Calculated properties

Compound & Symmetry & Method & Remark & Result \\
\hline
BaCuScSe$_{3}$ & Cmcm & HSE06 + SOC & - & undoped thermopower at 600 K with ∇T along a -160 μV/K; S$_{b}$ (undoped, 600 K) -286 μV/K; c-axis Seebeck coefficient α$_{c}$ (undoped, T = 600 K) 355 μV/K \\
Sr$_{2}$Bi$_{2}$O$_{2}$Te$_{3}$ & C2/m & r2SCAN + SOC & The undoped crystal's own electrons and holes change the coefficient by 10 μV/K or more up to 10¹⁹ per cm³ at 900 K, and the second set's often at heavier doping and lower temperature too. Those values hang on the gap, and on giving electrons and holes the same relaxation time. r2SCAN usually makes a gap too narrow. HSE06 gives these bands a gap of 0.84 eV & Seebeck coefficient along the most conductive principal axis at 600 K without doping -19 μV/K; Seebeck coefficient along the most conductive principal axis at 900 K without doping 19 μV/K \\
Ca$_{3}$CrN$_{4}$ & Pnma & r2SCAN + SOC & - & undoped thermopower at 900 K with ∇T along a 13 μV/K \\
ZnSb2O6 & P42/mnm & r2SCAN + SOC & - & undoped thermopower at 900 K with ∇T along a -559 μV/K; c-axis Seebeck coefficient α$_{c}$ (undoped, T = 900 K) -885 μV/K \\
AgAuTeSe$_{3}$ & P2$_{1}$/m & r2SCAN + SOC & The undoped crystal's own electrons and holes change the coefficient by 10 μV/K or more up to 10¹⁹ per cm³ at 300 K, up to 10²⁰ at 600 K and up to 10²⁰ at 900 K, and the second set's often at heavier doping and lower temperature too. Those values hang on the overlap, and on giving electrons and holes the same relaxation time. r2SCAN can close a real gap. HSE06 gives these bands a gap of 0.28 eV & Seebeck coefficient S of the undoped material at 900 K along the principal axis of lowest conductivity 45 μV/K \\
NbNiTe5 & Cmcm & r2SCAN + SOC & The undoped crystal's own electrons and holes change the coefficient by 10 μV/K or more up to 10²¹ per cm³ at 300 K, up to 10²¹ at 600 K and up to 10²¹ at 900 K, and the second set's often at heavier doping and lower temperature too. Those values, of which some even have their sign reversed, hang on the overlap, and on giving electrons and holes the same relaxation time. r2SCAN can close a real gap. HSE06 gives these bands no gap & undoped thermopower at 900 K with ∇T along a 7 μV/K; S$_{b}$ (undoped, 300 K) 16 μV/K \\
Ge$_{4}$SeS$_{3}$ & P-1 & r2SCAN + SOC & The undoped crystal's own electrons and holes change the coefficient by 10 μV/K or more up to 10¹⁸ per cm³ at 900 K, and the second set's often at heavier doping and lower temperature too. Those values hang on the gap, and on giving electrons and holes the same relaxation time. r2SCAN usually makes a gap too narrow. HSE06 gives these bands a gap of 1.60 eV & Seebeck coefficient S of the undoped material at 600 K along the principal axis of lowest conductivity -347 μV/K \\
YIrGe2 & Immm & HSE06 + SOC & - & c-axis Seebeck coefficient α$_{c}$ (undoped, T = 900 K) -26 μV/K \\
Ba$_{4}$BiAsO & I4mm & HSE06 + SOC & - & intrinsic Seebeck coefficient at 300 K -13 μV/K \\
YPtGe2 & Immm & r2SCAN + SOC & The undoped crystal's own electrons and holes change the coefficient by 10 μV/K or more up to 10²¹ per cm³ at 300 K, up to 10²¹ at 600 K and up to 10²¹ at 900 K, and the second set's often at heavier doping and lower temperature too. Those values hang on the overlap, and on giving electrons and holes the same relaxation time. HSE06 gives these bands no gap & c-axis Seebeck coefficient α$_{c}$ (undoped, T = 300 K) -8 μV/K \\
tetragonal Al₂BiSe₄ & #126 & HSE06 + SOC & - & undoped thermopower at 900 K with ∇T along a -45 μV/K; c-axis Seebeck coefficient α$_{c}$ (undoped, T = 900 K) 334 μV/K \\
SrAgBi & P6$_{3}$/mmc & r2SCAN + SOC & The undoped crystal's own electrons and holes change the coefficient by 10 μV/K or more up to 10¹⁹ per cm³ at 300 K, up to 10²⁰ at 600 K and up to 10²⁰ at 900 K, and the second set's often at heavier doping and lower temperature too. Those values, of which some even have their sign reversed, hang on the overlap, and on giving electrons and holes the same relaxation time. r2SCAN can close a real gap & c-axis Seebeck coefficient α$_{c}$ (undoped, T = 900 K) -27 μV/K \\
BaMg3Sn2 & C2/m & r2SCAN + SOC & The undoped crystal's own electrons and holes change the coefficient by 10 μV/K or more up to 10²¹ per cm³ at 300 K, up to 10²¹ at 600 K and up to 10²¹ at 900 K, and the second set's often at heavier doping and lower temperature too. Those values hang on the overlap, and on giving electrons and holes the same relaxation time. r2SCAN can close a real gap. HSE06 gives these bands no gap & Seebeck coefficient along the most conductive principal axis at 300 K without doping 12 μV/K; Seebeck coefficient along the most conductive principal axis at 600 K without doping 20 μV/K; intrinsic Seebeck coefficient along the second most conductive axis at 600 K 9 μV/K; intrinsic Seebeck coefficient along the second most conductive axis at 900 K 0 μV/K \\
TlHgAsS$_{3}$ & Cmce & HSE06 + SOC & - & undoped thermopower at 900 K with ∇T along a -63 μV/K; c-axis Seebeck coefficient α$_{c}$ (undoped, T = 900 K) -1000 μV/K \\
SrCaSi & Pnma & r2SCAN + SOC & The undoped crystal's own electrons and holes change the coefficient by 10 μV/K or more up to 10¹⁸ per cm³ at 600 K and up to 10¹⁹ at 900 K, and the second set's often at heavier doping and lower temperature too. Those values, of which some even have their sign reversed, hang on the gap, and on giving electrons and holes the same relaxation time. r2SCAN usually makes a gap too narrow & undoped thermopower at 900 K with ∇T along a -8 μV/K \\
YAsTe & Pnma & HSE06 + SOC & - & intrinsic Seebeck coefficient at 300 K -6 μV/K \\
paraguanajuatite (bismuth(III) selenide) & - & HSE06 + SOC & - & undoped thermopower at 900 K with ∇T along a -67 μV/K; c-axis Seebeck coefficient α$_{c}$ (undoped, T = 300 K) 3 μV/K; c-axis Seebeck coefficient α$_{c}$ (undoped, T = 600 K) 78 μV/K \\
PdO2 & Pnnm & HSE06 + SOC & - & intrinsic Seebeck coefficient at 600 K -440 μV/K; intrinsic Seebeck coefficient at 900 K -410 μV/K \\
yttrium pentaphosphide & P2$_{1}$/m & HSE06 + SOC & - & intrinsic Seebeck coefficient along the second most conductive axis at 300 K -592 μV/K \\
Ba$_{2}$GeP$_{2}$ & P2$_{1}$/c & r2SCAN + SOC & The undoped crystal's own electrons and holes change the coefficient by 10 μV/K or more up to 10¹⁸ per cm³ at 600 K and up to 10¹⁹ at 900 K, and the second set's often at heavier doping and lower temperature too. Those values, of which some even have their sign reversed, hang on the gap, and on giving electrons and holes the same relaxation time. r2SCAN usually makes a gap too narrow. HSE06 gives these bands a gap of 0.94 eV & intrinsic Seebeck coefficient at 300 K -431 μV/K \\
chalcopyrite-type zinc germanium phosphide & - & HSE06 + SOC & - & intrinsic Seebeck coefficient at 900 K -10 μV/K \\
Bi$_{3}$AsS$_{6}$ & P2$_{1}$/m & r2SCAN + SOC & The undoped crystal's own electrons and holes change the coefficient by 10 μV/K or more up to 10¹⁸ per cm³ at 600 K and up to 10²⁰ at 900 K, and the second set's often at heavier doping and lower temperature too. Those values, of which some even have their sign reversed, hang on the gap, and on giving electrons and holes the same relaxation time. r2SCAN usually makes a gap too narrow. HSE06 gives these bands a gap of 0.95 eV & intrinsic Seebeck coefficient at 300 K -658 μV/K \\
BiTe & P-3m1 & r2SCAN + SOC & The undoped crystal's own electrons and holes change the coefficient by 10 μV/K or more up to 10²⁰ per cm³ at 300 K, up to 10²⁰ at 600 K and up to 10²⁰ at 900 K, and the second set's often at heavier doping and lower temperature too. Those values, of which some even have their sign reversed, hang on the overlap, and on giving electrons and holes the same relaxation time. r2SCAN can close a real gap. HSE06 gives these bands no gap & intrinsic Seebeck coefficient at 300 K 55 μV/K; intrinsic Seebeck coefficient at 600 K 6 μV/K; intrinsic Seebeck coefficient at 900 K -40 μV/K \\
GeAs$_{4}$Te$_{7}$ & P-3m1 & r2SCAN + SOC & The undoped crystal's own electrons and holes change the coefficient by 10 μV/K or more up to 10¹⁸ per cm³ at 300 K, up to 10¹⁹ at 600 K and up to 10²⁰ at 900 K, and the second set's often at heavier doping and lower temperature too. Those values, of which some even have their sign reversed, hang on the gap, and on giving electrons and holes the same relaxation time. r2SCAN usually makes a gap too narrow & intrinsic Seebeck coefficient at 300 K 70 μV/K; intrinsic Seebeck coefficient at 600 K 33 μV/K; intrinsic Seebeck coefficient at 900 K -4 μV/K \\